A surface Hf atom (bonded to 6 O, and to Cl of the adsorbate; 1.4 Å below the adsorbate-free surface's top heavy atom; Hf-O 2.10 to 2.19 Å, Hf-adsorbate Cl 2.67 Å) beside the adsorbed product of the step SiCl3* → SiCl2* + Cl* (earlier: Si2Cl6 dissociates at its bond to SiCl3; SiCl3 = trichlorosilyl) on clean m-HfO2(-111) (adsorbate coverage of 0.76 per nm²) was studied in r2SCAN on r2SCAN+rVV10 geometries (remark: the product may have lower forms), where its ground-state partial charge on Hf from Bader analysis equals 2.63 e and its net Bader charge of the core-ionized hafnium atom, core-hole charge included equals 2.74 e.